DFT results

According to HSE06 ΔSCF on r2SCAN+rVV10 geometries, an O atom (bonded to C and Si, and to Zr of the surface; one of 3 alike) of intact adsorbed Si(OEt)4 on surface-hydroxylated m-ZrO$_2$(-111) (4.5 OH_br/nm²) (areal coverage of 0.75 per square nanometer) (remark: not checked against measurements; a bond of the surface opens) has a core-level O 1s binding-energy shift (relative to O bonded to C and Si in gaseous Si(OEt)4) of -0.39 eV.
According to optB88-vdW//rev-vdW-DF2, the reaction IrCl(CO)3* → Ir(CO)3* + Cl* on Si-terminated IrSi(011) (axes b < a < c) precovered with 7.6 CH3 per nm² (cell cross-section 1.57 nm^2) (remark: the same calculation in rev-vdW-DF2 missed its lab check on clean surfaces' barriers; the saddle has no imaginary mode on a rigid slab; the surface itself rearranges; the layer rearranges into a higher form than its reference, and a lower one may exist; it binds differently on the clean surface) has an energy of the transition state less that on the clean surface, both relative to the gas of 3.16 eV.